Formula; Space group; Case; Theory; Remark; Result
Ba3SrSi2; Pmc21; -; r2SCAN + spin-orbit coupling; The undoped crystal's own electrons and holes change the coefficient by 10 μV/K or more up to 10¹⁹ per cm³ at 600 K and up to 10²⁰ at 900 K, and the second set's often at heavier doping and lower temperature too. Those values, of which some even have their sign reversed, hang on the gap, and on giving electrons and holes the same relaxation time. r2SCAN usually makes a gap too narrow. HSE06 gives these bands a gap of 0.60 eV; "intrinsic conductivity per unit relaxation time (σ/τ) at T = 300 K 0.00045 ×10¹⁸ per Ω m s; intrinsic conductivity per unit relaxation time (σ/τ) at T = 600 K 0.072 ×10¹⁸ per Ω m s; intrinsic conductivity per unit relaxation time (σ/τ) at T = 900 K 0.52 ×10¹⁸ per Ω m s"
Sr2VN3; C2/c; at 300 K; DFT-r2SCAN; -; "cubic anharmonicity of the forces at classical thermal amplitudes as a percentage of the harmonic term 14; 4ph percentage of the scattering rate of heat-carrying modes 20; tunnelling contribution as a percentage of thermal conductivity 23"
SnMoO2; P2/c; -; r2SCAN+U+rVV10; without LO-TO splitting; maximum zone-center phonon frequency (no LO-TO splitting) 548 cm^-1
Na2AgSb; Cmcm; T = 300 K; r2SCAN+rVV10; -; "a-axis lattice thermal conductivity 1.1 W/(m K); lattice thermal conductivity along the b axis 1.2 W/(m K); phonon thermal conductivity parallel to c 1.9 W/(m K)"